Calculated properties

| Formula | Symmetry | Functional | Formation energy [eV/atom] |
|---|---|---|---|
| SnInSb2 | Cmmm | r²SCAN | 0.03 |